Calculated properties

Ba₅Sb₂Te₅F₆ (space group Cm), scheme: MBD-FI, parts: layers by the tool for HSE06 with many-body dispersion => exfoliation energy (HSE06, no vdW correction) 5.5 meV/Å²
FeOCl-type zirconium nitride iodide, scheme: MBD-FI, parts: layers by HSE06 without dispersion (on r2SCAN+rVV10's structures) => exfoliation energy (HSE06, no vdW correction) -1.4 meV/Å²
TaSeCl₃ (space group Cmce), scheme: MBD-FI, parts: layers by HSE06 without dispersion (on r2SCAN+rVV10's structures) => exfoliation energy (HSE06, no vdW correction) -2.9 meV/Å²